Computed values

Task: estimate the r2SCAN result for an O atom (bonded to 1 In, 1 Ga and 1 Zn; 2.53 Å from the defect) at interstitial H (charge -1; as a hydroxyl; nearest metals Ga at 2.4 Å, Ga at 2.4 Å, Zn at 2.6 Å, Zn at 3.1 Å and Zn at 3.1 Å) in amorphous InGaZnO4 (remark: not checked against measurements; a learned potential made the glass; metals trap two of the electrons, and in HSE06 such forms are almost never as stable as charge +1; includes a lasting rearrangement of the glass; without the cell's charged background, about 0.2 eV higher per unit of positive charge; with the core hole its sign may differ).
Answer: O 1s binding energy shift in the initial-state approximation, relative to the O mean in the pristine film -0.73 eV and initial-state ΔBE(O 1s) vs. the same atom without the defect -0.46 eV